Calculated properties

PET-OMAD-S (machine-learned potential) predicts that AgPtB (P-3m1) (-3% uniaxial strain along [11-20], other dimensions held) has an elastic strain energy of 7.451 meV per atom and a uniaxial tensile stress (negative in compression) of -6.391 GPa.
rVV10 gives C16H8Br2As2O2 (No. 14) (remark: doubtful: the cells may differ in a second way, such as a distortion that only some of them made, so their differences needn't come from the stated change) an effective mass of electrons of 4.45 m0.
MACE-MPA-0 (machine-learned potential) predicts that Y3Co2Pb3 (No. 12) has a lowest optical phonon frequency at Γ (imaginary shown as negative) of 49.49 cm-1.
SevenNet-l3i5 (machine-learned potential) predicts that MgCu2SiS4 (No. 31) ((001)-plane biaxial strain: +0.5%) has an elastic strain energy of 0.363 meV per atom and a ⟨σ_∥⟩ (tension positive) of 0.611 GPa.
PET-OMat-S (machine-learned potential) gives NbFe2Ni5 (No. 139) (lattice parameters set to CrFe2Ni5 values) an elastic stiffness c44 of 141.3 GPa, a Poisson's ratio (Voigt–Reuss–Hill average) of 0.315, an aggregate compressional wave velocity V_P of 6.045 km/s, a transverse sound velocity v_t of the polycrystalline aggregate of 3.144 km/s and a Debye temperature from elastic constants of 468.5 K.
HSE06 hybrid DFT gives LuSbO4 (I41/amd) a compression modulus of 132 GPa.
r2SCAN meta-GGA predicts that BaMg2Si2O7 (No. 15) (-2% [100] uniaxial strain) has an effective mass of electrons of 0.43 m0.
G0W0+BSE predicts that SrSnZr2O6 (No. 146) has a real part of the complex refractive index at 589 nm with excitonic effects of 2.146.